DFT results

* [B(HO2)(OH)3]- (solvent: water), tetrahedral, singlet, ligand bound by 1 O, protonated at O; ligand, in any protonation state: peroxide: ωB97M-V/SMD//B3LYP-D4 with no outer waters intrinsic atomic orbital (IAO) charge of the B atom 0.90 e, sum of IAO partial charges over the atoms of the HO2 ligand -0.55 e, ⟨q_IAO⟩ of the OH ligands -0.45 e, highest IAO charge on any H atom 0.405 e